Computed values

Within r²SCAN+rVV10//rev-vdW-DF2, the reaction cyclo[C(CHCH3)CHCHCHCHCH]* + O* → cyclo[C(CHCH2)CHCHCHCHCH]* + OH* on Mo(321) (remark: the same calculation in rev-vdW-DF2 missed its lab check) is found to have an E_a relative to separately adsorbed reactants of 1.31 eV.

the gas-phase dissociation acnac → CH3CCHC(O)CH3 + NMe (parent molecule: the neutral radical of the 4-methylamino-3-penten-2-onato ligand) was studied in ωB97M-V//ωB97X-D3(BJ) (remark: not checked against measurements), where its bond cleavage energy at 0 K equals 4.07 eV.

Cl on S's site beside a vacancy of S across the layer in free-standing monolayer 2H-WS2 was studied in dielectric-dependent range-separated hybrid r²SCAN, where its stable charge state at midgap Fermi level equals 0.00 e, its upper limit of the stable charge-state range equals 1 e and its q_min (stable charge states) equals -1 e.

Within ωB97X-D3(BJ), the transition state of the gas-phase oxidative addition Mo(CH2CHCH2)Cp(CO) + Si2H6 → Mo(CH2CHCH2)(SiH3)2Cp(CO) (singlet path, step 2 of 2) is found to have a distance between the two Si atoms of the breaking bond of 2.93 Å, a Si–Si Mayer bond order (breaking bond) of 0.15, a Mo···Si separation for the shorter bond made in the reaction of 2.54 Å, a Mo–Si bond order (Mayer) for the shorter of the bonds formed in the reaction of 0.80, a r(Mo–Si) for the longer of the bonds formed in the reaction of 2.55 Å and a Mayer BO of the longer Mo-Si bond created by the reaction of 0.78.

N₂H₄ adsorbed on the bare (111) facet of Rh (coverage 1.01 per nm², intact) was studied in r²SCAN+rVV10 (remark: this method missed its lab check), where its E_ad (negative values indicate attraction to the surface) equals -1.76 eV.

Within r²SCAN+rVV10//rev-vdW-DF2, CHC* → CH* + C* on Ni(111) (remark: not checked against measurements) is found to have a reaction energy relative to isolated adsorbed species, without coadsorbate interactions of 0.66 eV.

Within ωB97M-V//PBE0-D3(BJ), the gas-phase reaction ScCp2(hmds) → ScCp2 + hmds (hmds: bis(trimethylsilyl)amido) (remark: not checked against measurements) is found to have a bond dissociation energy at 298 K (as an enthalpy) of 413.1 kJ/mol, a reaction free energy at 298 K and 1 bar of 340 kJ/mol, a reaction free energy at 500 K and 1 bar of 291 kJ/mol and a reaction free energy at 700 K and 1 bar of 243 kJ/mol.

Within transition-state theory on rev-vdW-DF2//r²SCAN+rVV10 (no better than guessing on published processes), the initial uptake of tetrakis(dimethylamido)hafnium after the inhibitor iodoethane (100 Pa; a full layer wherever it stays) on pristine Ru(0001) compared to a-HfO₂ with a surface OH density of 6.7 per nm² (precursor at 10 Pa) (remark: this method missed its lab check on sticking probabilities; first steps on ideal surfaces, not a film's selectivity; one patch of a glass that a learned potential made; this approach missed its lab check on selectivity; uptake on HfO2 may be too high; uptake on Ru(0001) may be too high) is found to have a log10 of the ratio of the uptake rate on Ru(0001) to that on HfO₂ at 150 °C of -9.5, a log10 of the ratio of the uptake rate on Ru(0001) to that on HfO₂ at 250 °C of -9.7 and a log10 of the ratio of the uptake rate on Ru(0001) to that on HfO₂ at 350 °C of -9.7.

gaseous Hf(SiMe3)Cl3⁺ (doublet, cation of: trichloro(trimethylsilyl)hafnium) was studied in ωB97X-D3(BJ), where its d(Hf–Si) equals 2.873 Å, its central atom–ligand distance d(Hf–Cl) equals 2.290 Å, its chlorine–hafnium–chlorine angle equals 118 °, its min ∠Cl-Hf-Si equals 98 ° and its maximum Cl–Hf–Si valence angle equals 99 °.

Within r²SCAN, Ga_Si in β-trisilicon tetranitride in P6₃/m (net spin 1 μB at charge 0 and 0 μB at charge -1) (remark: from an extrapolated curve; such values missed their lab check) is found to have a lattice relaxation energy in charge state 0, starting from the relaxed structure of charge state -1 of 0.43 eV and a HR factor, q = 0, starting at the q = -1 geometry of 7.4.

Within r²SCAN-D4//ωB97X-D3(BJ), the gas-phase dissociative electron attachment e⁻ + InMe2(AsH3) → InMe(AsH3) + CH3⁻ (remark: not checked against measurements) is found to have a 0 K thermochemical threshold energy of 1.27 eV.

one Rh atom on free-standing monolayer 1H-MoTe2 with one Te vacancy in the upper face (where it lands from above) was studied in r²SCAN+rVV10 (remark: this method missed its lab check), where its height relative to the layer mid-plane (negative below) equals 1.26 Å.